Computed values

adsorbed HI on Mo(111)
functional: rev-vdW-DF2
change in zero-point energy upon adsorption: 0.01 eV
net Bader charge of the adsorbate: -0.15 e
ΔΦ upon adsorption (1 adsorbate per 1.2 nm²): -0.27 eV
highest-frequency harmonic mode of the adsorbate: 1471 cm⁻¹